Computed values

Crystal; System; Theory; Remark; lg θeq for molecular adsorption at 250 °C, with no reactions considered
OH-terminated amorphous SiO2 (4.1 OH nm⁻²); "HfCl4 adsorbed on a full inhibitor layer of 1,2,4-triazole (bound by triazole + OH* → C2H2N3* + H2O; 3.4 per nm²), less one molecule per cell,, 1.45 nm² supercell, gas pressure 10 Pa"; transition-state theory on r2SCAN+rVV10; "not checked against measurements; one patch of a glass that a learned potential made; the slab has a lower form; with estimated vibrations"; 0.0